{"compound": "NaTlV2Cl8", "space_group": "R-3, no. 148", "method": "r2SCAN+U+rVV10", "computed least direct gap [eV]": 2.21, "computed band gap with spin-orbit coupling [eV]": 2.21}
{"compound": "NaBaYBr6", "space_group": "P-31c", "method": "hybrid DFT (HSE06)", "computed least direct gap [eV]": 5.65, "computed band gap with spin-orbit coupling [eV]": 5.48, "computed least direct gap with spin-orbit coupling [eV]": 5.60}
{"compound": "gallium(III) fluoride", "space_group": "Im-3, no. 204", "method": "hybrid DFT (HSE06)", "computed least direct gap [eV]": 7.66, "computed band gap with spin-orbit coupling [eV]": 7.64, "expt.": "GaF3 (rhombohedral, R-3c): band gap = 9.6 eV"}
{"compound": "BaEuGa4O8", "space_group": "Imm2, no. 44", "method": "hybrid DFT (HSE06)", "computed least direct gap [eV]": 0.74}
{"compound": "ordered Na0.5Li0.5FeCl4", "space_group": "I-4m2, no. 119", "method": "hybrid DFT (HSE06)", "computed least direct gap [eV]": 3.63}
{"compound": "FrZnAmTe3", "space_group": "Cmcm, no. 63", "method": "hybrid DFT (HSE06)", "computed least direct gap [eV]": 0.77}
{"compound": "AcTaS4", "space_group": "I4_1/amd, no. 141", "method": "hybrid DFT (HSE06)", "computed least direct gap [eV]": 2.73, "computed band gap with spin-orbit coupling [eV]": 2.68, "computed least direct gap with spin-orbit coupling [eV]": 2.74}
{"compound": "tribarium diarsenate", "space_group": "R-3m, no. 166", "method": "GW (G0W0@r2SCAN)", "computed least direct gap [eV]": 7.53, "quasiparticle weight at valence top": 0.78, "quasiparticle weight at conduction bottom": 0.84, "computed band gap with spin-orbit coupling [eV]": 7.32, "computed least direct gap with spin-orbit coupling [eV]": 7.53}